Li + O system (two neutral atoms in free space), lowest electronic state found, head-on collision, by centre-of-mass energy by scalar-relativistic CCSD(T) (remark: not checked against measurements) → minimum interatomic separation R_min in a collision at 1000 eV 0.1555 Å, minimum interatomic separation R_min in a collision at 3000 eV 0.0748 Å
W [Im-3m, #229], silicon substitutional by RPBE (remark: the same calculation in PBEsol missed its lab check) → principal value of the isotropic elastic dipole tensor, P (positive = expansive) -5.8 eV
hydroxylated monoclinic ZrO2(-111) facet bearing 4.5 bridging OH groups per square nanometer, reaction O-H* + Ru(tmm)(CO)3 → O-Ru(CO)3(tmm·H)* (Ru(tmm)(CO)3 = tricarbonyl(trimethylenemethane)ruthenium) at a full inhibitor layer of (dimethylamino)trimethylsilane (bound by SiMe3(NMe2) + H* → SiC3H9* + C2H7N; 3.0 per nm²), less one molecule per cell,, 1.33 nm² cell by r2SCAN+rVV10 (remark: not checked against measurements) → transition-state energy relative to the separated reactants 0.44 eV, surface reaction barrier starting from the adsorbed state 1.26 eV, ΔETS = ETS(with inhibitor) − ETS(without inhibitor), best site on each surface 0.22 eV, reaction energy with the products still adsorbed, referenced to the separated reactants -0.01 eV
single Ga adatom on a free-standing pristine 1T-SnS2 monolayer by HSE06+rVV10 on r2SCAN+rVV10 geometries (remark: not checked against measurements) → Eb for penetration through the sheet, from the most stable site 3.42 eV
Cu in place of one Rh atom 2.2 Å below the stepped Rh(211) surface by RPBE on rescaled rev-vdW-DF2 geometries (remark: the same calculation in rev-vdW-DF2 missed its lab check on pure metals) → E_sub (Cu replacing Rh, solid Cu and Rh as references) 0.11 eV, impurity segregation energy, E(this site) − E(same site type 4.5 Å deep) -0.26 eV
alpha-GaN, gallium–nitrogen divacancy, charge -1, spin 1/2, about C1 symmetry, nucleus: Ga with 4 N at 1.95 Å, 3.49 Å from the atom with the most spin by DD-PBE0 on HSE06 geometries → e²qQ/h for ⁶⁹Ga 1.68 MHz, spin density integrated over the atom's Voronoi cell -0.001 electrons
a vacancy of O at the 180° domain wall on (010) in polar orthorhombic (Pca21) HfO2, with the tetragonal pattern reversed and the polar layers in register, which is locally Pbca, at +1% biaxial strain across the polar axis, charge 0, defect at (0.25, 0.25, 0.25) of the non-polar parent's cell, 4-fold O site, one defect per 53 Å² of wall, wall moving with oxygen crossing the cation plane by LDA on r2SCAN+rVV10 geometries (remark: not checked against measurements) → activation energy of the single wall step that crosses the defect, taken in the easier direction 0.877 eV, harder-direction activation barrier for a domain-wall step across the defect 0.888 eV, overall barrier to wall passage through the defect, lower-barrier direction 0.877 eV, ΔE_barrier for the DW to pass the defect, overall, harder direction 0.888 eV, domain-wall propagation barrier in the absence of the defect, at equal wall area 0.855 eV
4H-SiC [P63mc], interstitial Ar, in the lowest form on its migration path by GGA-PBEsol (remark: not checked against measurements) → relaxation volume in charge state 0 19.2 Å3
dissociative attachment process e + IrH2F2 → F + IrH2F⁻ in the gas phase by r2SCAN-D4//ωB97X-D3(BJ) (remark: not checked against measurements) → thermodynamic threshold (T = 0 K) 2.09 eV
monoclinic (P21/c) ZrO2 with Ta on 3.12% of the cation sites and N on 1.56% of the anion sites, stress-free, one quasi-random Zr31TaO63N cell by HSE (remark: not checked against measurements) → calculated energy band gap (counting any defect levels) 4.88 eV
Ir [Fm-3m, #225], tungsten substitutional by PBEsol on r2SCAN geometries (remark: not checked against measurements) → dissolution energy of W, referenced to bulk W -1.33 eV
CoAl [Pm-3m], randomly placed Co vacancies, 2.8 per 100 lattice sites, or 6% of the Co sites, atoms at rest, averaged over directions by PBEsol + Kubo-Greenwood (remark: not checked against measurements; the extrapolation to zero broadening is over 20% unsure) → residual electrical resistivity 41.1 uOhm cm, residual resistivity per unit defect concentration 15 μΩ cm per % of sites